Calculated properties

Q: What does rev-vdW-DF2 give for the reaction Ru(C2H5)Cp(CO)2* → Ru(C2H5)(CO)2* + (Cp)* on Ru(0001) precovered with 10.1 H per nm² (cell cross-section 1.59 nm^2) (remark: the barrier may be too high, as the path starts above the reactants' lowest state; the search may have missed a lower arrangement of the layer; DFT didn't follow the whole path)?
A: The Ru-C distance in the transition state (breaking bond) is 2.17 Å, the magnitude of the transition state's imaginary frequency (rigid slab) is 20 cm-1, the net Bader charge on the adsorbate in the transition state is -0.72 e and the zero-point correction to the forward barrier is -0.06 eV.

Q: What does rev-vdW-DF2 give for the reaction RuCl2(CO)3* → RuCl2(CO)2* + CO* on Al-terminated RuAl(100) whose surface already holds 1.9 CH3CH(CH2)CH3 per nm² (cell cross-section 1.07 nm^2)?
A: The Ru-C distance in the transition state (breaking bond) is 2.63 Å, the magnitude of the transition state's imaginary frequency (rigid slab) is 53 cm-1, the net Bader charge on the adsorbate in the transition state is -2.92 e and the zero-point correction to the forward barrier is -0.03 eV.